Crystal; Symmetry; Case; Method; Result; experiment
orthorhombic SnSrO3; Pnma; P incorporated on the O sublattice (5-fold site), 1/24 substitution; DFT-HSE06; "calculated width of the largest electronic gap close to E_F 1.661 eV; calculated energy gap between occupied and unoccupied states 1.661 eV; total spin magnetic moment of the cell 1 Bohr magnetons; largest local magnetic moment (spin contribution) 0.486 Bohr magnetons"; undoped SnSrO3 (perovskite, Pnma): optical gap = 4.06 eV
trigonal Ni2TiLaGe2; P-3m1; -; r2SCAN+rVV10; D(E) averaged from about 0.2 eV below to about 0.2 eV above E_F 0.596 states/eV per atom; -
hexagonal HNiOCl; P63mc; (11-20) surface plane, 6.6 Å thin film; DFT-r2SCAN; CBM depth below vacuum 4.8 eV; -
TaV3Mo2Os2; Pn-3m; -; DFT-PBEsol; "D(E) averaged from about 0.4 eV below to about 0.4 eV above E_F 0.560 states/eV per atom; alloy formation enthalpy from the Fm-3m parent compounds Ta2MoOs and V2MoOs 42.85 meV atom⁻¹"; -
hexagonal Fe2Mg; P63/mmc; neutral Mg vacancy defect, 36-atom host supercell, Mg-rich regime; DFT-r2SCAN; E_form 2.6 eV; -
trigonal RuSc6P2; P31m; neutral Ru on the P site, 27-atom cell, μ_i = μ_i(pure element); PET-MAD-S 1.6 (machine-learned potential); E_form 2.8 eV; -
Al3PAs2; Pm; -; DFT-HSE06; "calculated width of the largest electronic gap close to E_F 2.066 eV; calculated energy gap between occupied and unoccupied states 2.066 eV"; -
tetragonal GaFe5Ti4; P4/mmm; -; DFT-HSE06; D(E) averaged from about 0.2 eV below to about 0.2 eV above E_F 0.198 states/eV per atom; -
tetragonal In5FeY; P4/mmm; neutral B at an interstitial site, 28-atom host supercell; BEEF-vdW; "D(E) averaged from about 0.4 eV below to about 0.4 eV above E_F 0.482 states/eV per atom; spin polarization near E_F -3.18 %; total spin magnetic moment of the cell 0.139 Bohr magnetons; largest local magnetic moment (spin contribution) 1.961 Bohr magnetons"; -
BaNi3Zn2; P6/mmm; -; DFT-PBEsol; "elastic tensor component C33 195.3 GPa; elastic tensor component C44 52.30 GPa; ν_VRH 0.287"; -
rhombohedral MoTaZr2C4; R3m; (11-20) surface plane, 6.4 Å thin film; SevenNet-l3i5 (machine-learned potential); surface energy 2.4 J/m^2; -
cubic Al4Co8Sc3Zr; Pm-3m; -; MACE-MPA-0 (machine-learned potential); B_0 153 GPa; -
tetragonal KCsS; P4/nmm; -; DFT-PBEsol; heat of formation -1.1 eV atom⁻¹; -
NiO2; P63mc; sheet, 2 layers; r2SCAN+D3(BJ); ionization potential (IP) 8.5 eV; -
Rh4NiPt3Ge4; P-43m; -; PET-OMat-S (machine-learned potential); heat of formation -0.4 eV atom⁻¹; -
BaVNiAs2; I-4m2; Zn substituting for Ni, 1 in 5; BEEF-vdW; "D(E) averaged from about 0.4 eV below to about 0.4 eV above E_F 0.517 states/eV per atom; spin polarization near E_F 49.67 %; total spin magnetic moment of the cell 6.9 Bohr magnetons; largest local magnetic moment (spin contribution) 1.497 Bohr magnetons"; -